Crystal  Space group  Functional  Result
Bi$_{2}$SiTe$_{5}$  P$\bar{1}$  r2SCAN+rVV10  calculated energy gap 0.7 eV
Ni$_{3}$Pt$_{2}$Cm$_{4}$Hf$_{5}$Ge$_{4}$As$_{2}$F$_{10}$  R3m  HSE06  atomic volume 16 A^3/atom
Ba2AsN3  Cmcm  HSE06  calculated minimum direct energy gap 2.89 eV
RbCuS  Cmcm  r2SCAN+rVV10  mass per unit volume 3.43 g/cm^3; formation energy ΔE$_{cp}$ relative to the most competing phases -13 meV atom⁻¹; cohesive energy per atom 3.54 eV atom⁻¹